[HSE06@PBE] Hf1 O3 Sn1 in R-3, No. 148: theoretical electronic band gap = 3.11 eV
[r²SCAN] Ge1 N4 Si2 in P21/m, No. 11, (010)-oriented surface, 7.4 Å film: theoretical electronic band gap = 1.30 eV
[HSE] Ge1 S4 Sn3, atomically thin sheet: theoretical electronic band gap = 2.20 eV
[optB88-vdW] Al2 W1 in Cmmm, No. 65, (100)-oriented surface, 7.3 Å film: theoretical electronic band gap = 0.00 eV